Calculated properties

Within DFT (r2SCAN), a Ga vacancy with added 2 H near the interface of Si3N4 on the polar faces of Al0.25Ga0.75N (within Al$_{0.25}$Ga$_{0.75}$N at 3.2 Å from interface 1, formed by Si$_3$N$_4$ and the metal-polar (0001) surface of Al$_{0.25}$Ga$_{0.75}$N) (remark: one site in one model; not checked against measurements) is found to have a binding energy (positive if bound) relative to 2 separate atoms of interstitial H 5.8 Å into the Al0.25Ga0.75N (Fermi level at mid-gap of Al0.25Ga0.75N) of 5.54 eV and a binding energy (positive if bound) relative to 2 separate atoms of interstitial H 5.8 Å into the Al0.25Ga0.75N (Fermi level at the CBM of Al0.25Ga0.75N) of 4.96 eV.